Simulation summary

Compound, Space group, System, expt., Theory, Remark, Result
rhombohedral GeHfN2, "R-3m, #166", -, -, optB88-vdW, -, effective mass of electrons 0.71 m_0
cubic stannous selenide (SnSe), "F-43m, #216", -, SnSe (Pnma): formation enthalpy -0.488 eV/atom (298 K), r2SCAN, -, heat of formation -0.12 eV atom⁻¹
tetragonal Sn2SrCaHf4O12, "I4/mmm, #139", -, -, LDA, -, mean atomic volume 13.5 Å^3/atom
rhombohedral ordered ZnS0.5Se0.5, "R3m, #160", "ε_[0001] = +0.8%, uniaxial", -, HSE06@PBE, -, theoretical minimum direct energy gap 2.532 eV
orthorhombic TiTaSi4, "Amm2, #38", -, -, SevenNet-0 (machine-learned potential), -, heat of formation -0.51 eV atom⁻¹
orthorhombic Pt3PdSi2, "Amm2, #38", "(010) biaxial strain, ε = -1%", -, MACE-MPA-0 (machine-learned potential), -, mean atomic volume 14.7 Å^3/atom
rhombohedral HfTi2V2N5, "R-3m, #166", "ε_[0001] = -0.8%, uniaxial", -, r2SCAN, -, density of states within about 0.2 eV of the Fermi energy 0.490 states/eV per atom; strain energy 0.732 meV atom⁻¹; uniaxial stress (tension positive) -3.063 GPa
W2MoO9, P4/mmm, -, -, revPBE, -, density of states within about 0.4 eV of the Fermi energy 0.086 states/eV per atom
cubic Li2AuSn, "F-43m, #216", at p = 5 GPa, -, r²SCAN+SOC, -, theoretical band gap 0.00 eV
hexagonal WSnS2Se2, "P-6m2, #187", -, -, PBE+D3(BJ), -, heat of formation -0.35 eV atom⁻¹
tetragonal Ca3TiO5, "I4/mcm, #140", -, -, MACE-MPA-0 (machine-learned potential), -, heat of formation -3.08 eV atom⁻¹
Li2BiNbO6, Fm-3m, on the lattice of Li2TaNbO6, -, r2SCAN, -, average nearest-neighbor distance ⟨dNN⟩ 2.104 Å; mean distance between the bismuth site and the 6 closest atoms 2.009 Å
cubic strontium difluoride, -, -, "highest zone-centre phonon 383 cm⁻¹ (fluorite, 300 K)", LDA, without LO-TO splitting, highest Γ-point phonon frequency 303 1/cm
tetragonal Ca2BiTaO6, "I4/m, #87", -, -, RPBE, doubtful: it includes the strain energy of another functional's geometry, heat of formation -2.44 eV atom⁻¹
tetragonal Li2MnCoAs2, "P-4m2, #115", "(001) biaxial strain, ε = -2.4%", -, revTPSS, -, net magnetic moment μ 0.39 μB per atom
AgCo2Ni, P4mm, -, -, PET-OMat-S (machine-learned potential), -, GH 58.88 GPa; polycrystalline Young's modulus (Hill) 156.0 GPa; C11 252.7 GPa; C12 76.71 GPa; C13 125.5 GPa; C33 177.8 GPa
orthorhombic ordered PbS0.5Te0.5, "Pmm2, #25", -, -, PBE, -, effective mass of electrons 0.21 m_0
MgZnO2, C2, +1.5% uniaxial strain along [010], -, PBEsol, -, maximum first-shell Mg–neighbour separation r_max 1.977 Å; mean transverse normal strain -0.634 %
MnFeBr6, R3, +1.2% biaxial strain in the (0001) plane, -, LDA, -, largest local magnetic moment (spin contribution) 3.776 μB
hexagonal TiCoSi, "P-62m, #189", "(11-20) biaxial strain, ε = -2.4%", -, PET-OMat-S (machine-learned potential), -, mean atomic volume 12.6 Å^3/atom
α-titanium, -, -, -, PBEsol, -, electronic DOS g(EF) 0.963 states/eV per atom; total energy with respect to the P6/mmm structure 13.58 meV atom⁻¹
Zr2N, P42/mnm, -, -, PBE, -, mean atomic volume 16.2 Å^3/atom
monoclinic NbW3Se5Te3, "Cm, #8", "(100) biaxial strain, ε = +2%", -, PBE+D3(BJ), doubtful, density of states within about 0.4 eV of the Fermi energy 0.286 states/eV per atom
tetragonal Ti2HfCN2, "I4/mmm, #139", -, -, LAK, -, density of states within about 0.2 eV of the Fermi energy 0.360 states/eV per atom